Calculated properties

## SrMgPH (#187)
HSE06 results
remark: doubtful: the cell's symmetry or starting geometry may have kept it from a lower structure
density: 3.244 g/cm³
mean distance to the nearest neighbour: 2.384 Å
lattice constant a: 4.332 Å
lattice constant c: 4.532 Å
mean distance from Sr to its 3 nearest neighbours: 2.501 Å

## Rb2Pb2AsBi (#156)
HSE06 results
density: 6.103 g/cm³
mean distance to the nearest neighbour: 3.158 Å
lattice constant a: 4.534 Å
lattice constant c: 13.29 Å
mean distance from Pb to its 3 nearest neighbours: 2.962 Å

## Ti3Pd (Pm-3n)
r²SCAN results
density: 6.470 g/cm³
mean distance to the nearest neighbour: 2.596 Å
lattice constant a: 5.044 Å
mean distance from Pd to its 12 nearest neighbours: 2.820 Å
experiment: a = 5.055 Å (A15)

## Zr4MnFeZn2 (#51), superlattice with a 2 + 2 repeat
r²SCAN results
density: 7.330 g/cm³
mean distance to the nearest neighbour: 2.780 Å
lattice constant a: 4.555 Å
lattice constant b: 6.622 Å
lattice constant c: 9.110 Å
mean distance from Fe to its 8 nearest neighbours: 2.761 Å

## Ta4MoWFe2 (#123), superlattice with a 1 + 1 repeat
PBEsol results
density: 15.21 g/cm³
mean distance to the nearest neighbour: 2.690 Å
lattice constant a: 3.138 Å
lattice constant c: 12.36 Å
mean distance from Mo to its 8 nearest neighbours: 2.726 Å
mean distance from W to its 8 nearest neighbours: 2.741 Å

## Zr8TeSe2S (#10), superlattice with a 2 + 2 repeat
r²SCAN results
density: 6.524 g/cm³
mean distance to the nearest neighbour: 2.769 Å
lattice constant a: 6.102 Å
lattice constant b: 3.521 Å
lattice constant c: 24.81 Å
β of the conventional cell: 90.00 °

## zinc silicon diphosphide (ZnSiP2) (#160)
r²SCAN results
density: 3.380 g/cm³
mean distance to the nearest neighbour: 2.243 Å
lattice constant a: 3.782 Å
lattice constant c: 18.49 Å
mean distance from Si to its 4 nearest neighbours: 2.317 Å
experiment: ZnSiP2 (I-42d): density 3.39 g/cm³ (X-ray)

## In2SbAs (#123), superlattice with a 3 + 3 repeat
r²SCAN results
density: 6.884 g/cm³
mean distance to the nearest neighbour: 2.855 Å
lattice constant a: 4.182 Å
lattice constant c: 17.64 Å
mean distance from As to its 6 nearest neighbours: 2.907 Å
mean distance from Sb to its 6 nearest neighbours: 2.998 Å

## Cd2ZnHgS4 (#6), superlattice with a 1 + 1 repeat
r²SCAN results
density: 5.346 g/cm³
mean distance to the nearest neighbour: 2.443 Å
lattice constant a: 7.076 Å
lattice constant b: 4.066 Å
lattice constant c: 7.094 Å
β of the conventional cell: 109.6 °

## Ti2TaWMo2Co2 (#25), superlattice with a 2 + 2 repeat
PBEsol results
density: 11.04 g/cm³
mean distance to the nearest neighbour: 2.640 Å
lattice constant a: 3.155 Å
lattice constant b: 4.263 Å
lattice constant c: 17.24 Å
mean distance from W to its 14 nearest neighbours: 2.826 Å

## BaSrCoGe (Pm), 2 + 2 superlattice
r²SCAN results
density: 4.491 g/cm³
mean distance to the nearest neighbour: 2.814 Å
lattice constant a: 9.890 Å
lattice constant b: 4.194 Å
lattice constant c: 13.00 Å
β of the conventional cell: 102.2 °

## CaMnO2 (#123), superlattice with a 1 + 1 repeat
r²SCAN results
remark: not the ground state
density: 4.246 g/cm³
mean distance to the nearest neighbour: 2.306 Å
lattice constant a: 3.282 Å
lattice constant c: 4.612 Å
mean distance from Ca to its 6 nearest neighbours: 2.316 Å
mean distance from Mn to its 6 nearest neighbours: 2.316 Å

## Sr2VO3 (P-3m1)
HSE06 results
remark: not the ground state
density: 5.332 g/cm³
mean distance to the nearest neighbour: 2.388 Å
lattice constant a: 3.459 Å
lattice constant c: 8.239 Å
mean distance from Sr to its 6 nearest neighbours: 2.515 Å

## YLu (P-6m2), 1 + 1 superlattice
r²SCAN results
density: 6.985 g/cm³
mean distance to the nearest neighbour: 3.483 Å
lattice constant a: 3.600 Å
lattice constant c: 5.590 Å
mean distance from Lu to its 12 nearest neighbours: 3.541 Å
mean distance from Y to its 12 nearest neighbours: 3.541 Å

## Ni4CuAu (P-3m1), 2 + 2 superlattice
PBEsol results
density: 11.49 g/cm³
mean distance to the nearest neighbour: 2.455 Å
lattice constant a: 2.596 Å
lattice constant c: 24.52 Å
mean distance from Cu to its 12 nearest neighbours: 2.540 Å
mean distance from Au to its 12 nearest neighbours: 2.653 Å

## HfTiZnN (P2/m), 1 + 1 superlattice
r²SCAN results
density: 8.905 g/cm³
mean distance to the nearest neighbour: 2.311 Å
lattice constant a: 5.374 Å
lattice constant b: 3.121 Å
lattice constant c: 7.039 Å
β of the conventional cell: 105.0 °

## Fe2RuRhPt2 (#99), superlattice with a 2 + 2 repeat
PBEsol results
density: 14.82 g/cm³
mean distance to the nearest neighbour: 2.563 Å
lattice constant a: 2.677 Å
lattice constant c: 22.07 Å
mean distance from Rh to its 12 nearest neighbours: 2.666 Å
mean distance from Ru to its 12 nearest neighbours: 2.645 Å

## Ti4TeSSe6 (Pm)
r²SCAN+D3(BJ) results
density: 5.051 g/cm³
mean distance to the nearest neighbour: 2.526 Å
lattice constant a: 6.146 Å
lattice constant b: 3.533 Å
lattice constant c: 12.49 Å
β of the conventional cell: 90.07 °

## CuCd5 (#123)
r²SCAN results
density: 8.765 g/cm³
mean distance to the nearest neighbour: 2.928 Å
lattice constant a: 3.099 Å
lattice constant c: 12.34 Å
mean distance from Cu to its 12 nearest neighbours: 2.871 Å

## Na2ZnFeF6 (#12), superlattice with a 1 + 1 repeat
PBEsol results
density: 4.056 g/cm³
mean distance to the nearest neighbour: 2.097 Å
lattice constant a: 10.23 Å
lattice constant b: 3.023 Å
lattice constant c: 7.442 Å
β of the conventional cell: 90.50 °

## CoCuAuNi2 (#99), superlattice with a 1 + 1 repeat
PBEsol results
density: 12.11 g/cm³
mean distance to the nearest neighbour: 2.483 Å
lattice constant a: 2.649 Å
lattice constant c: 17.07 Å
mean distance from Au to its 12 nearest neighbours: 2.677 Å
mean distance from Cu to its 12 nearest neighbours: 2.522 Å

## Ni4CuAgPb2 (P21/m), 2 + 2 superlattice
r²SCAN results
density: 11.71 g/cm³
mean distance to the nearest neighbour: 2.572 Å
lattice constant a: 4.392 Å
lattice constant b: 5.982 Å
lattice constant c: 8.878 Å
β of the conventional cell: 94.12 °

## Sr2MnZnO2SeS (#156), superlattice with a 2 + 2 repeat
r²SCAN results
density: 4.451 g/cm³
mean distance to the nearest neighbour: 2.186 Å
lattice constant a: 4.007 Å
lattice constant c: 23.54 Å
mean distance from S to its 3 nearest neighbours: 2.464 Å
mean distance from Se to its 3 nearest neighbours: 2.528 Å

## CuRuAl2 (P4/mmm), 3 + 3 superlattice
r²SCAN results
density: 6.913 g/cm³
mean distance to the nearest neighbour: 2.543 Å
lattice constant a: 3.017 Å
lattice constant c: 17.30 Å
mean distance from Ru to its 8 nearest neighbours: 2.570 Å
mean distance from Cu to its 8 nearest neighbours: 2.581 Å